orthorhombic MnCoB4 in Pmm2, (110) face, 4.7 Å film by r2SCAN meta-GGA (remark: doubtful: it includes the strain energy of another functional's geometry) → surface energy 2.51 J/m2
monoclinic Hf2W2N5 in C2/m by rev-vdW-DF2 → calculated band gap 0.00 eV
orthorhombic ordered CuCl0.5Br0.5 in Pmc21, (010) face, 19.9 Å film by DFT (PBE) → electron affinity 4.13 eV
TaWS2Se2 in P-6m2, Bi substituting for Ta, 25% Bi by PBE+D3(BJ) → lattice constant a 3.317 Å, lattice constant c 12.58 Å, mean distance from the doped site to its 6 nearest neighbours 2.790 Å, change in volume per atom 3.429 %
Ni2PAs in C2/m, neutral As vacancy, 32-atom cell, from the pure elements by r2SCAN meta-GGA (remark: doubtful: it includes the strain energy of another functional's geometry) → defect formation energy 0.65 eV
rhombohedral GaSbTe3 in R3m, 2D sheet, 2 layers by PBE+D3(BJ) (remark: doubtful) → work function 4.87 eV
rhombohedral CoNiGeSi3 in R3m by DFT (PBE) → lattice constant a 3.862 Å, lattice constant c 19.01 Å, density 5.569 g/cm³, mean distance to the nearest neighbour 2.337 Å, shortest distance between two atoms 2.298 Å
tetragonal Sr2TiNbO6 in I4/m, La_Sr defect, 1 in 6 by AM05 (remark: doubtful: it includes the strain energy of another functional's geometry) → substitution energy -0.01 eV
tetragonal LaCuOS in P4/nmm, (100) face, 7.9 Å film by DFT-LDA (remark: doubtful: it includes the strain energy of another functional's geometry) → surface energy 0.94 J/m2
Ga5PAs4 in R3m, (11-20) surface, 4.0 Å film by optB88-vdW (remark: doubtful: it includes the strain energy of another functional's geometry) → surface energy 0.60 J/m2
δ′-Ti2N, (001) face, 6.6 Å film by r2SCAN meta-GGA → density of states within about 0.2 eV of the Fermi level 0.570 states/eV per atom
monoclinic PdNi3Si4 in Pm, neutral V_Si defect (site 2 of 4), 32-atom cell, from the pure elements by r2SCAN meta-GGA → defect formation energy 1.41 eV
WMoCuAl5 in P4/mmm, Ni substituting for Cu, 1 in 4 by MACE-MPA-0 (machine-learned potential) → substitution energy 0.10 eV
orthorhombic Ag2CuSn in Pmm2, Au_Ag defect (site 1 of 3), 25% Au by DFT-LDA → density of states within about 0.4 eV of the Fermi level 0.287 states/eV per atom
tetragonal Al2ClF5 in I4/mmm by DFT (PBEsol) (remark: doubtful) → hole mass (harmonic mean over directions) 1.717 m_e
epsilon-Ag3Sn in Pmmn, (100) surface, 9.6 Å film by r2SCAN meta-GGA → density of states within about 0.2 eV of the Fermi level 0.264 states/eV per atom
orthorhombic HfNb2Zr3Zn6 in Cmm2 by DFT (PBE) → mean distance from Nb to its 12 nearest neighbours 2.999 Å
PdTe2, (10-10)-oriented film, about 11 Å thick by DFT (PBEsol) → work function 4.89 eV
trigonal HfZrTiN3 in P3m1, Na_Zr defect, 1 in 4 by DFT (PBE) → lattice constant a 3.164 Å, lattice constant c 7.710 Å, mean distance from the doped site to its 6 nearest neighbours 2.330 Å, change in volume per atom -0.279 %
CsRbI2, (11-20) film, about 11 Å thick ({110} on the underlying cubic axes), with Tl for the outermost Rb by DFT-LDA → electron affinity 2.23 eV
hexagonal Ti2Ga in P63/mmc, (10-10) face, 11.6 Å film by DFT (PBEsol) → surface energy 2.34 J/m2
orthorhombic ordered TiSi0.5Ge0.5 in Pmmm, Zn_Si defect, 1 in 8 by AM05 (remark: doubtful: it includes the strain energy of another functional's geometry) → substitution energy 0.66 eV
rhombohedral ordered AlP0.5As0.5 in R3m, (11-20) face, 9.9 Å film by DFT-LDA → calculated band gap 0.78 eV
orthorhombic RuVO4 in Cmmm, (100) face, 13.0 Å film by DFT (PBEsol) → mean distance to the nearest neighbour 1.884 Å, distance between the film's outermost nuclei 12.28 Å, shortest distance between two atoms 1.776 Å